low-density amorphous InGaZnO4 (5.53 g/cm³), O atom (bonded to 1 In and 2 Ga at 1.83 to 2.19 Å), defect-free, melt-quenched sample 3 | LAK on r2SCAN geometries (remark: such values missed their lab check; a learned potential made the glass) | NQCC C_Q for ¹⁷O: 4.53 MHz